r2SCAN on r2SCAN+rVV10 geometries run on (101) surface of α-cristobalite SiO2 with a single-silanol density of 4.9 nm⁻², C atom (in C10H25HfN2O; bonded to 3 H and N; C-N 1.44 Å) of the adsorbed product of the step O-Hf(NEtMe)3* + tBuOH → O-Hf(NEtMe)2(OtBu)* + HNEtMe (earlier: Hf(NEtMe)4 binds at O-H and loses NEtMe as HNEtMe), surface coverage 0.61 nm⁻² (remark: the product may have lower forms) finished: Bader effective charge of carbon in the ground state = 0.42 e, Q_Bader of C (final state, incl. core-hole charge) = -0.73 e, Bader electrons gained by the adsorbate upon core-hole creation (overestimates the charge transfer) = 0.09
r2SCAN on r2SCAN+rVV10 geometries run on adsorbate-free Ru(0001), C atom (in C2H5S; bonded to 3 H and C) of the adsorbed product of the step EtSH → SEt* + H* (EtSH dissociates at a bond to H), surface coverage 0.99 nm⁻² (remark: the product may have lower forms) finished: Bader effective charge of carbon in the ground state = -0.03 e, Q_Bader of C (final state, incl. core-hole charge) = -1.11 e, Bader electrons gained by the adsorbate upon core-hole creation (overestimates the charge transfer) = 0.49